First-principles data

According to r2SCAN, an H atom (neighbours Ga at 1.73 Å (which has 3 O), Ga at 1.75 Å (3 O); nearest O at 2.62 and 2.65 Å) at an O vacancy holding one H (charge +1; as H on metal; the missing O was bonded to 2 Ga and 1 Zn; nearest metals Ga at 1.7 Å, Ga at 1.9 Å, Zn at 2.3 Å, Ga at 3.6 Å and In at 3.8 Å) in low-density a-InGaZnO4 model with ρ = 4.75 g·cm⁻³ (remark: such values missed their lab check, which had only other elements; a learned potential made the glass) has a C_Q (e²qQ/h) of ²H of 0.055 MHz and an electric field gradient asymmetry parameter of 0.53.